Q: What does r2SCAN+rVV10 give for the etch step (*Si)3Si(OH) + HBr(g) → (*Si)3SiBr + H2O(g) (HBr replacing OH) on Si(111) surface with each topmost Si atom capped by a single OH (1.15 nm² surface cell) (remark: the saddle covers only a later part of the step; so low a frequency is only rough)?
A: The lower limit of the transition-state imaginary vibrational frequency is 38 cm⁻¹.

Q: What does r2SCAN+rVV10 give for the reaction O-SiH(NMe2)2* + H2O → O-SiH(NMe2)(OH)* + HNMe2 (co-reactant's ligand exchange; following O-H* + SiH(NMe2)3 → O-SiH(NMe2)2* + HNMe2; the grafted Si is bonded to one O of the surface) on silanol-terminated SiO2(101) in the α-cristobalite structure, α_OH = 4.9 OH/nm² (single silanols only) (1.63 nm² surface cell)?
A: The lower limit of the transition-state imaginary frequency is 93 cm⁻¹.